Calculated properties

## PtAu₃ (#123)
TM results
remark: doubtful: it includes the strain energy of another functional's geometry
ΔE_f: 0.03 eV/atom

## Cu₂SnS₃ (#36)
r2SCAN+D3(BJ) results
remark: doubtful: it includes the strain energy of another functional's geometry
ΔE_f: -0.46 eV/atom
experimental value: Cu2SnS3 (phase not stated): formation enthalpy -242.6 kJ/mol (298 K, EMF)

## Al₂TeSe₄ (#87)
LDA results
ΔE_f: -0.61 eV/atom

## Sc₂Pt₅Ge (#55)
LDA results
remark: doubtful: it includes the strain energy of another functional's geometry
ΔE_f: -0.98 eV/atom

## La3GaAl4O12 (Cm)
MACE-MPA-0+D3(BJ) (machine-learned potential) results
ΔE_f: -3.22 eV/atom

## In₅GaP₆ (#5)
MS0 results
remark: doubtful: it includes the strain energy of another functional's geometry
ΔE_f: -0.27 eV/atom

## Si4PN3 (C2/m)
PBEsol results
ΔE_f: -0.49 eV/atom

## KRhSeS (#12)
rVV10 results
remark: doubtful: it includes the strain energy of another functional's geometry
ΔE_f: -0.77 eV/atom

## Nb₂S₉ (#2)
optB88-vdW results
remark: doubtful: it includes the strain energy of another functional's geometry
ΔE_f: -0.80 eV/atom

## Sc4Ru3Fe (I4/mmm)
r2SCAN results
ΔE_f: -0.45 eV/atom

## LaAlGeO₅ (#15)
OFR2 results
ΔE_f: -2.78 eV/atom

## Ca4NiS6 (R-3c)
optPBE-vdW results
remark: doubtful: it includes the strain energy of another functional's geometry
ΔE_f: -1.68 eV/atom

## ZrTi₂Se₆ (#12), two-dimensional crystal, 1 layer
rev-vdW-DF2 results
remark: doubtful: it includes the strain energy of another functional's geometry
ΔE_f: -1.12 eV/atom

## ScAgTe₂ (#160)
PBEsol results
ΔE_f: -0.77 eV/atom

## ordered K₀.₅Na₀.₅CuTe (#164)
r2SCAN results
ΔE_f: -0.65 eV/atom

## Ca₂NH (#166)
r2SCAN results
ΔE_f: -0.95 eV/atom